Calculated properties

r²SCAN predicts that a Zn atom (bonded to 4 O; 3.16 Å from the defect) at an O vacancy holding one H (charge +1; as H on metal; the missing O was bonded to 2 Ga and 1 Zn; nearest metals Zn at 2.0 Å, Ga at 2.5 Å, Ga at 3.3 Å, In at 3.6 Å and In at 3.7 Å) in amorphous InGaZnO4 of low density (4.75 g/cm³) (remark: not checked against measurements; a learned potential made the glass; includes a lasting rearrangement of the glass; without the cell's charged background, about 0.2 eV higher per unit of positive charge; with the core hole its sign may differ) has an initial-state Zn 1s binding-energy shift (relative to its element's mean in the defect-free film) of -0.32 eV and an initial-state Zn 1s binding-energy shift (relative to the same atom without the defect) of 0.30 eV. DD-r²SCAN predicts that Ag on Si's site in alpha-quartz SiO2 (P3221) (in its lowest form at each charge) (remark: the supercell may bias an open shell's anisotropy; not checked against measurements) has a lowest principal value of the elastic dipole (positive if it expands the crystal) (charge -2, Fermi level at the valence band top) of 1.3 eV, a middle principal value of the elastic dipole (positive if it expands the crystal) (charge -2, Fermi level at the valence band top) of 3.0 eV and a highest principal value of the elastic dipole (positive if it expands the crystal) (charge -2, Fermi level at the valence band top) of 10.3 eV. RPBE//rev-vdW-DF2 gives the reaction Ru(cymene)(tmm)* + O* → Ru(cymene)* + CH2C(CH2)CH2O* on Ru(0001) precovered with 7.5 O per nm² (1.59 nm² cell, cymene: p-cymene, tmm: trimethylenemethane) (remark: only an estimate, as no saddle converged) an activation barrier from the separately adsorbed reactants of 0.92 eV. r²SCAN+rVV10 gives polar orthorhombic (Pca21) HfO2 ((101) film at -1% biaxial strain, uniform polarization reversal with oxygen crossing the cation planes, through Pbcm) (remark: not checked against measurements) a switching barrier of 159.6 meV per formula unit, a spontaneous polarization (half the charge switched along c) of 67.3 μC/cm² and a spontaneous polarization (normal to the film) of 48.9 μC/cm². detailed balance with unit sticking on r²SCAN+rVV10//rev-vdW-DF2 predicts that Mo(N(CH3)2)4 adsorbed on Mo(321) (remark: the same calculation in rev-vdW-DF2 missed its lab check on binding energies; some starts fell apart, so it may be short-lived) has a log10 of the desorption rate constant in s⁻¹ (200 °C) of -28.9, a log10 of the desorption rate constant in s⁻¹ (300 °C) of -20.0 and a log10 of the desorption rate constant in s⁻¹ (400 °C) of -13.8. r²SCAN predicts that flat, uncovered (100) face of NiAl in the CsCl structure, ending in a layer of Al atoms (primitive surface cell) (remark: not checked against measurements) has a fraction of electrons reflected into another band of 0.00. r²SCAN+rVV10 predicts that a Zr atom (bonded to 3 N and C, and to 3 O of the surface) of intact adsorbed ZrCp(NMe2)3 on clean α-Al2O3(0001) surface (coverage 0.73 per nm²) (remark: partly dissociated, with a bond stretched by over 18%; at best metastable, as a reacted form is lower) has a shortest bond length Zr-N of 2.03 Å, a longest bond length Zr-N of 2.45 Å, a bond length Zr-C of 2.56 Å, a shortest bond length Zr-O (to the surface) of 2.11 Å, a longest bond length Zr-O (to the surface) of 2.72 Å and a height above the adsorbate-free surface's top heavy atom of 1.8 Å. B2GP-PLYP-D3(BJ)//ωB97X-D3(BJ) gives the gas-phase dissociative ionization e⁻ + Ru(Me-amd)2(CO)2 → Ru(Me-amd)(CO)2⁺ + Me-amd + 2 e⁻ (Me-amd: N,N'-dimethylacetamidinato) (remark: not checked against measurements; a ground state's spin is unsure) a thermochemical threshold energy at 0 K of 10.43 eV. HSE predicts that a Zn–Zn defect pair (ZnSi–ZnSi) in c-silicon (charge -1, spin 1/2, about C2h symmetry, nucleus: Si with 4 Si at 2.34 to 2.36 Å, 3.8 Å from the atom with the most spin, mean of 4 alike) (remark: probably depends on the cell's size; the isotropic part lacks core polarization) has an isotropic ²⁹Si hyperfine coupling a of -3.52 MHz and an axial ²⁹Si hyperfine coupling b (A∥ = a + 2b) of -1.84 MHz. HISS predicts that V_O with added H near the a-Al2O3/a-InGaZnO4 interface (0.7 Å into the amorphous InGaZnO4 from interface 2) (remark: one site in one model; a lower structure may be missing; not checked against measurements) has a binding energy (positive if bound) relative to a free H atom (Fermi level at the CBM of amorphous InGaZnO4) of 3.01 eV. r²SCAN+rVV10 predicts that tetrakis(dimethylamido)hafnium adsorbed on a full inhibitor layer of bis(dimethylamino)dimethylsilane (bound by SiMe2(NMe2)2 + H* → SiC4H12N* + C2H7N; 2.0 per nm²) on β-Si3N4(0001) with 6.0 OH and 6.0 NH per nm² (1.50 nm² cell) (remark: not checked against measurements; the slab has a lower form) has a molecular adsorption energy (negative if bound) of -0.57 eV. PBE0-D3(BJ)/SMD//B3LYP-D4 gives acid hydrolysis of the Ga–P bond in the GaP cluster model Ga(OH)2(H2O)-PH2 by aqueous H3O⁺ (no further explicit waters, etchant at 1 mol/L, hydrolysis) (remark: this method missed its lab check; the metal has fewer neighbors than in many solids, so may react far more easily than its film; the metal may hold too few waters; with so few waters the separated reactants lie too high, so the etchant seems too reactive; ωB97M-V's barriers on metals are below measured ones) a Gibbs energy barrier at 25 °C (largest rise from the reactants or any minimum reached first) of 70.9 kJ/mol and a log10 of the Eyring rate per bond in s⁻¹ (25 °C, 1 mol/L of etchant) of 0.4.